r2SCAN+rVV10 gives Na3BiPu2Te6 in C2/m a Bader partial charge averaged over Na sites of 0.85 e, a Bader partial charge averaged over Bi sites of 0.91 e, a Bader partial charge averaged over Pu sites of 1.62 e and a Bader partial charge averaged over Te sites of -1.12 e.
r2SCAN+U+rVV10 gives Ag2NiBr6 in P21/c a Bader partial charge averaged over Ag sites of 0.66 e, a Bader partial charge averaged over Ni sites of 1.01 e and a Bader partial charge averaged over Br sites of -0.39 e.
DFT-r2SCAN gives Ca3Au3Zn8 in Immm a Bader partial charge averaged over Ca sites of 1.40 e, a Bader partial charge averaged over Au sites of -0.96 e and a Bader partial charge averaged over Zn sites of -0.17 e.
r2SCAN+U+rVV10 predicts that K2CuBr2Cl2 in Fmmm has a Bader partial charge averaged over K sites of 0.85 e, a Bader partial charge averaged over Cu sites of 0.86 e, a Bader partial charge averaged over Br sites of -0.61 e and a Bader partial charge averaged over Cl sites of -0.67 e.